Ta2GaN (space group P6_3/mmc, hexagonal); GGA-PBEsol; heat of formation -0.74 eV atom⁻¹
Ca3Cu2Zn2P4 (space group P-3m1, trigonal); r²SCAN+rVV10; net magnetization 0.00 μ_B/atom